Calculated properties

LC-ωPBE-D3(BJ)/SMD//B3LYP-D4 run on the aqueous cleavage of the Zn-O bond of Zn(OH)(H2O)2-OZn(OH)(H2O)2 (a cluster model of an oxide of In, Ga, Zn or Sn, such as IGZO or ITO) by HO2⁻ (keeping its O-O bond), 3 further explicit waters, etchant at 1 mol/L, a path on which the metal first binds the new group (remark: this method missed its lab check; includes the metal's uptake of water; the metal may hold too few waters; forms with a further bridge, which can be much lower, were left out) finished: G(reactant complex) − G(separated reactants) at 25 °C = -31.2 kJ mol⁻¹
PBE0-D3(BJ)/SMD//B3LYP-D4 run on HBr-mediated Cd–Te bond scission in the CdTe model cluster Cd(OH)(H₂O)₂-TeH in water, 3 extra explicit H2O, [preassociated etchant] = 1 M, via initial coordination of the entering group to the metal (remark: this method missed its lab check; a structure keeps a stray imaginary mode; includes the metal's uptake of water; the metal may hold too few waters) finished: G(reactant complex) − G(separated reactants) at 25 °C = -69.1 kJ mol⁻¹, ΔG of TS1 for Cd-Br bond formation at 25 °C with respect to the separate reactants = -59.7 kJ mol⁻¹, ΔG(separated reactants → intermediate) at 25 °C, with the bond still intact and a new ligand other than water on the metal = -93.2 kJ mol⁻¹, free energy of the second transition state with respect to the isolated reactants, Cd–O bond making and Cd–Te bond breaking, 25 °C = -32.1 kJ mol⁻¹, ΔG of the product complex vs. separated reactants (25 °C) = -36.0 kJ mol⁻¹
ωB97M-V/SMD//B3LYP-D4 run on aqueous cleavage of the Si-O bond of Si(OH)3-OSO2OH (a cluster model of SiO2 in sulfuric acid) by OH⁻ with N(CH3)4⁺, 3 additional explicit water molecules, 1 M preassociated etchant, associative pathway (remark: this method missed its lab check) finished: G(reactant complex) − G(separated reactants) at 25 °C = -142.4 kJ mol⁻¹, ΔG of TS1 for Si-O bond formation at 25 °C with respect to the separate reactants = -104.8 kJ mol⁻¹, free energy ΔG of the reaction intermediate referenced to infinitely separated reactants (adduct, 25 °C) = -113.2 kJ mol⁻¹, ΔG of the product complex vs. separated reactants (25 °C) = -149.8 kJ mol⁻¹
LC-ωPBE-D3(BJ)/SMD//B3LYP-D4 run on acid hydrolysis of the Si–N bond of Si(NH₂)₂-NH in the Si(NH₂)₂NH(SiH₂NH)₃ ring (silicon nitride cluster model) with H₃O⁺ in aqueous solution, 3 additional explicit water molecules, 1 M etchant, associative mechanism (remark: this method missed its lab check) finished: G(reactant complex) − G(separated reactants) at 25 °C = -18.6 kJ mol⁻¹, ΔG of TS1 for Si-O bond formation at 25 °C with respect to the separate reactants = -0.8 kJ mol⁻¹, G_rel of the 1st intermediate (adduct, T = 25 °C, referenced to separated reactants) = -15.1 kJ mol⁻¹, G_rel of the 2nd TS (H transfer, 25 °C, reference: reactants at infinite separation) = -13.3 kJ mol⁻¹, relative free energy at 25 °C of the adduct formed as the second intermediate, with the sum of the isolated reactants set to zero = -21.2 kJ mol⁻¹, Gibbs energy ΔG of transition state 3 (involving 2 hydrogen transfers) at 25 °C referenced to the reactants at infinite separation = -1.0 kJ mol⁻¹
PBE0-D3(BJ)/SMD//B3LYP-D4 run on HBr-mediated In–O bond scission in the In₂O₃ model cluster In(OH)₂(H₂O)-OIn(OH)₂(H₂O) in water, 3 extra explicit H2O, [preassociated etchant] = 1 M, via initial coordination of the entering group to the metal (remark: this method missed its lab check; includes the metal's uptake of water; the metal may hold too few waters; forms with a further bridge, which can be much lower, were left out) finished: G(reactant complex) − G(separated reactants) at 25 °C = -88.4 kJ mol⁻¹
ωB97M-V/SMD//B3LYP-D4 run on Si–H oxidation in SiH(GeH₃)(OH)–H (SiGe model cluster) by HO₂⁻(aq), 3 extra explicit H2O, [etchant] = 1 M, multistep oxidation pathway (remark: this method missed its lab check) finished: G(reactant complex) − G(separated reactants) at 25 °C = -11.1 kJ mol⁻¹, ΔG of TS1 for Si-O bond formation at 25 °C with respect to the separate reactants = 21.4 kJ mol⁻¹, free energy ΔG of the reaction intermediate referenced to infinitely separated reactants (adduct, 25 °C) = -8.8 kJ mol⁻¹, ΔG of the product complex vs. separated reactants (25 °C) = -446.5 kJ mol⁻¹
ωB97M-V/C-PCM//B3LYP-D4 run on the aqueous cleavage of the Si-N bond of Si(CH2SiH3)(OH)2-NHSiH3 (a cluster model of SiCN) by HF with H3PO4, 3 further explicit waters, etchant at 1 mol/L, its parts already together, associative path (remark: this method missed its lab check) finished: G(reactant complex) − G(separated reactants) at 25 °C = 32.7 kJ mol⁻¹, free energy of TS1 (Si–F formation with H transfer) relative to the isolated reactants at 25 °C = 52.9 kJ mol⁻¹, free energy ΔG of the reaction intermediate referenced to infinitely separated reactants (adduct, 25 °C) = -0.2 kJ mol⁻¹, relative free energy of TS2 at 25 °C (Si-N cleavage, separated reactants taken as zero) = 2.1 kJ mol⁻¹, ΔG of the product complex vs. separated reactants (25 °C) = -52.1 kJ mol⁻¹
ωB97M-V/C-PCM//B3LYP-D4 run on aqueous oxidation of the Si-Si bond of Si(SiH₃)₂F-SiH₃ (a silicon cluster model) by H₂O₂ with F⁻, multi-step oxidation pathway, 3 extra explicit waters, 1 mol L⁻¹ pre-associated etchant (remark: this method missed its lab check) finished: G(reactant complex) − G(separated reactants) at 25 °C = 4.7 kJ mol⁻¹, free energy of TS1 (Si–O formation with H transfer) relative to the isolated reactants at 25 °C = 20.0 kJ mol⁻¹, free energy ΔG of the reaction intermediate referenced to infinitely separated reactants (adduct, 25 °C) = 16.4 kJ mol⁻¹, G_rel of TS2 (Si–O formation, Si–Si and O–O scission, 2 × H transfer, 25 °C, zero at isolated reactants) = 49.0 kJ mol⁻¹, ΔG of the product complex vs. separated reactants (25 °C) = -528.5 kJ mol⁻¹
LC-ωPBE-D3(BJ)/SMD//B3LYP-D4 run on aqueous-phase oxidation of Ga(OH)₂(H₂O)-PH₂ (a model cluster for GaP) with H₂O₂ at the Ga-P bond, 2 extra explicit H2O, [etchant] = 1 M, multistep oxidation pathway (remark: this method missed its lab check; includes the metal's uptake of water; the metal may hold too few waters) finished: G(reactant complex) − G(separated reactants) at 25 °C = -1.9 kJ mol⁻¹, free energy of activation from the separated reactants to the first transition state at 25 °C (Ga–O bond formation with 2 hydrogen transfers) = 45.1 kJ mol⁻¹, Gibbs free energy of the first intermediate (bond intact, new non-water ligand on the metal) relative to the separated reactants at 25 °C = 5.9 kJ mol⁻¹, G_rel of the 2nd TS (2 H transfers, T = 25 °C, zero at isolated reactants) = 57.4 kJ mol⁻¹, free energy of intermediate 2, with the bond unbroken and a new non-aqua ligand on the metal centre, relative to the isolated reactants at 25 °C = 16.9 kJ mol⁻¹, third-transition-state Gibbs energy measured from the separated reactants, for formation of the P-O bond, breaking of the Ga-P and O-O bonds and transfer of H, 25 °C = 107.5 kJ mol⁻¹
LC-ωPBE-D3(BJ)/SMD//B3LYP-D4 run on the aqueous oxidation of the Si-H bond of Si(GeH3)3-H (a cluster model of SiGe) by H2O2 with NH3, 3 further explicit waters, etchant at 1 mol/L, its parts already together, multistep oxidation (remark: this method missed its lab check) finished: G(reactant complex) − G(separated reactants) at 25 °C = 24.3 kJ mol⁻¹, ΔG of TS1 for Si-O bond formation at 25 °C with respect to the separate reactants = 71.6 kJ mol⁻¹, free energy ΔG of the reaction intermediate referenced to infinitely separated reactants (adduct, 25 °C) = 63.1 kJ mol⁻¹, G(TS2) − G(separated reactants) for H–O bond making, Si–H and O–O bond breaking and H transfer at 25 °C = 145.4 kJ mol⁻¹, ΔG of the product complex vs. separated reactants (25 °C) = -381.3 kJ mol⁻¹
ωB97M-V/C-PCM//B3LYP-D4 run on hydrolysis of the Si–O bond in the SiO₂ cluster model SiF₃-OSi(OH)₃ by H2O in aqueous solution, 1 extra explicit H2O, pure water, associative mechanism (remark: this method missed its lab check) finished: G(reactant complex) − G(separated reactants) at 25 °C = 10.3 kJ mol⁻¹, ΔG of TS1 for Si-O bond formation at 25 °C with respect to the separate reactants = 20.6 kJ mol⁻¹, G_rel of the 1st intermediate (adduct, T = 25 °C, referenced to separated reactants) = 15.8 kJ mol⁻¹, G_rel of the 2nd TS (H transfer, 25 °C, reference: reactants at infinite separation) = 33.6 kJ mol⁻¹, relative free energy at 25 °C of the adduct formed as the second intermediate, with the sum of the isolated reactants set to zero = 36.0 kJ mol⁻¹, free energy of adduct intermediate IM3 with respect to the isolated reactants at 25 °C = 30.8 kJ mol⁻¹
r²SCAN-D4/SMD//B3LYP-D4 run on Si–N bond rupture upon H₃PO₄ attack on the silicon nitride model compound Si(NH₂)₂(OH)-NHSiH₃ in aqueous media, no extra explicit waters, [etchant] = 1 mol/L, by an associative mechanism (remark: this method missed its lab check) finished: G(reactant complex) − G(separated reactants) at 25 °C = -35.9 kJ mol⁻¹, free energy of TS1 (Si–O formation with H transfer) relative to the isolated reactants at 25 °C = -12.1 kJ mol⁻¹, G_rel of the 1st intermediate (adduct, T = 25 °C, referenced to separated reactants) = -81.4 kJ mol⁻¹, relative free energy at 25 °C of the adduct formed as the second intermediate, with the sum of the isolated reactants set to zero = -49.6 kJ mol⁻¹, relative Gibbs energy of the third transition state (hydrogen transfer, 25 °C, separated reactants = 0) = -47.6 kJ mol⁻¹, free energy of adduct intermediate IM3 with respect to the isolated reactants at 25 °C = -61.2 kJ mol⁻¹